Calculated properties

cubic lutetium pyrogermanate was studied in r2SCAN meta-GGA, where its mean Bader basin volume (Lu) equals 11.4 Å³, its mean Bader basin volume (Ge) equals 6.1 Å³ and its mean Bader basin volume (O) equals 11.9 Å³.

Within r2SCAN meta-GGA, Y2PdO4 (space group Pbca) is found to have a mean Bader basin volume (Y) of 12.3 Å³, a mean Bader basin volume (Pd) of 16.9 Å³ and a mean Bader basin volume (O) of 12.6 Å³.

Within r2SCAN meta-GGA, CuCrSnSe4 (space group Imma) is found to have a mean Bader basin volume (Cu) of 15.8 Å³, a mean Bader basin volume (Cr) of 10.9 Å³, a mean Bader basin volume (Sn) of 16.7 Å³ and a mean Bader basin volume (Se) of 27.8 Å³.

Within r²SCAN+rVV10, C13H18N2O (space group P2_1) is found to have a mean Bader basin volume (C) of 9.4 Å³, a mean Bader basin volume (H) of 6.3 Å³, a mean Bader basin volume (O) of 17.2 Å³ and a mean Bader basin volume (N) of 12.6 Å³.

Rb2TeSe (space group Pnma) was studied in r²SCAN+rVV10, where its mean Bader basin volume (Rb) equals 29.7 Å³, its mean Bader basin volume (Te) equals 51.1 Å³ and its mean Bader basin volume (Se) equals 38.6 Å³.

RbLaCdSe3 (space group Cmcm) was studied in r²SCAN+rVV10, where its mean Bader basin volume (Rb) equals 29.1 Å³, its mean Bader basin volume (La) equals 21.9 Å³, its mean Bader basin volume (Cd) equals 20.7 Å³ and its mean Bader basin volume (Se) equals 39.4 Å³.

Sc3NiPd2Ga3 (space group P-62m) was studied in r2SCAN meta-GGA, where its mean Bader basin volume (Sc) equals 10.8 Å³, its mean Bader basin volume (Ni) equals 15.9 Å³, its mean Bader basin volume (Pd) equals 23.2 Å³ and its mean Bader basin volume (Ga) equals 18.0 Å³.

Within r2SCAN meta-GGA, Nb2Pd3Se8 (space group Pbam) is found to have a mean Bader basin volume (Pd) of 17.9 Å³, a mean Bader basin volume (Nb) of 12.9 Å³ and a mean Bader basin volume (Se) of 28.1 Å³.

Within r²SCAN+U, MgMn5Cr(PO4)6 (space group P1) is found to have a mean Bader basin volume (Mg) of 4.9 Å³, a mean Bader basin volume (Mn) of 9.8 Å³, a mean Bader basin volume (Cr) of 7.8 Å³, a mean Bader basin volume (P) of 2.8 Å³ and a mean Bader basin volume (O) of 14.9 Å³.

CuIrSiS4 (space group Imma) was studied in r2SCAN meta-GGA, where its mean Bader basin volume (Cu) equals 14.0 Å³, its mean Bader basin volume (Si) equals 6.2 Å³, its mean Bader basin volume (Ir) equals 15.3 Å³ and its mean Bader basin volume (S) equals 20.2 Å³.

Within r2SCAN meta-GGA, La2AuGa2 (space group C2/m) is found to have a mean Bader basin volume (La) of 24.5 Å³, a mean Bader basin volume (Au) of 28.2 Å³ and a mean Bader basin volume (Ga) of 25.1 Å³.

Ba2Sr6RhPt (space group Fm-3m) was studied in r2SCAN meta-GGA, where its mean Bader basin volume (Ba) equals 57.4 Å³, its mean Bader basin volume (Sr) equals 31.9 Å³, its mean Bader basin volume (Rh) equals 67.0 Å³ and its mean Bader basin volume (Pt) equals 62.2 Å³.

Mg3AgAu6 (space group P21/m) was studied in r2SCAN meta-GGA, where its mean Bader basin volume (Mg) equals 5.7 Å³, its mean Bader basin volume (Ag) equals 16.8 Å³ and its mean Bader basin volume (Au) equals 23.4 Å³.

Within r2SCAN meta-GGA, Y3NiIn3Ga2 (space group P-62m) is found to have a mean Bader basin volume (Y) of 16.8 Å³, a mean Bader basin volume (Ni) of 18.7 Å³, a mean Bader basin volume (In) of 24.3 Å³ and a mean Bader basin volume (Ga) of 25.9 Å³.

Within r²SCAN+rVV10, La5Sb4S (space group Immm) is found to have a mean Bader basin volume (La) of 24.2 Å³, a mean Bader basin volume (Sb) of 43.7 Å³ and a mean Bader basin volume (S) of 33.1 Å³.

LiPbScO4 (space group Imma) was studied in r2SCAN meta-GGA, where its mean Bader basin volume (Li) equals 3.7 Å³, its mean Bader basin volume (Pb) equals 13.9 Å³, its mean Bader basin volume (Sc) equals 8.4 Å³ and its mean Bader basin volume (O) equals 16.4 Å³.